Simulation summary

(010)-oriented orthorhombic PdCs₂S₂ surface (Immm, orthorhombic), 7.4 Å thick; mTASK; electron affinity χ: 1.06 eV
Al₂Ni, thin film exposing the (100) face, film thickness ca. 8 Å, Miller indices {100} in the underlying tetragonal lattice, Si substitution at the outermost Al positions; DFT (PBEsol); calculated energy gap: 0.00 eV
tetragonal Co₃Ti₂Sc (P4/mmm, tetragonal); vdW-DF2 (remark: doubtful: it includes the strain energy of another functional's geometry); formation enthalpy: -0.45 eV per atom
orthorhombic Pt₃Pd₃Fe₂ (Fmmm, orthorhombic); GAM (remark: not the ground state); volume per atom: 15.2 Å^3/atom
triclinic Al₃In₃P₄Sb₂ (P1, triclinic), neutral missing P atom (site 2 of 4), cell size N_atoms = 24; AM05; calculated energy gap between occupied and unoccupied states: 0.000 eV
orthorhombic Ga₃In₂As₂Sb₃ (Imm2, orthorhombic); PET-OMAD-S+D3(BJ) (machine-learned potential); G_VRH: 24.69 GPa; E_VRH: 64.47 GPa; polycrystalline Poisson's ratio ν (Hill average): 0.305; HV (empirical estimate): 3.729 GPa; polycrystalline longitudinal elastic wave velocity vl: 3.907 km/s; polycrystalline transverse sound velocity: 2.067 km/s
Cu2SiSeTe2 (Cmc21); BEEF-vdW (remark: doubtful); electron effective mass: 0.45 mₑ
Ti2NiB2 (P4/mbm), Mn substituting for Ni, 1 in 8; HSE06 hybrid DFT (remark: doubtful: it includes the strain energy of another functional's geometry); energy of substitution: 1.44 eV
orthorhombic GaIr₂YCa (Imm2, orthorhombic); PET-OMAD-S (machine-learned potential); G_VRH: 42.72 GPa; E_VRH: 113.7 GPa; polycrystalline Poisson's ratio ν (Hill average): 0.331; polycrystalline longitudinal elastic wave velocity vl: 4.149 km/s; polycrystalline transverse sound velocity: 2.085 km/s; Debye temperature derived from elastic moduli: 257.7 K
Co2FeNi (Pmm2); WC; density of states N(E) averaged over approximately EF ± 0.4 eV: 1.049 states/eV per atom; spin polarisation in the vicinity of the Fermi level: -46.13 %; largest on-site spin moment: 2.449 Bohr magnetons
hexagonal NbSe₂ (P6₃/mmc, hexagonal), W substituting for Nb (site 1 of 2), 25% W-doped; rMGGAC; density of states N(E) averaged over approximately EF ± 0.4 eV: 0.562 states/eV per atom
(110)-oriented cubic InAuSb surface (F4̄3m, cubic), 11.8 Å thick; HSE06 hybrid DFT; calculated energy gap: 0.00 eV
tetragonal NbGa₂PO₈ (P4̄, tetragonal); revTPSS (remark: doubtful); harmonic mean of the directional hole effective masses: 6.717 mₑ
MgCu4Sn-type Ni₄YMg, neutral Ni-on-Y antisite defect, cell size N_atoms = 24; r2SCAN+rVV10; density of states N(E) averaged over approximately EF ± 0.4 eV: 0.970 states/eV per atom
(001)-oriented monoclinic NbTaN surface (P2₁/m, monoclinic), 10.8 Å thick; vdW-DF3-opt1; E_vac − EF: 3.91 eV
trigonal AlIn₄ScN₆ (P3m1, trigonal); HSE06 hybrid DFT; calculated width of the largest electronic gap close to EF: 1.585 eV; calculated energy gap between occupied and unoccupied states: 1.585 eV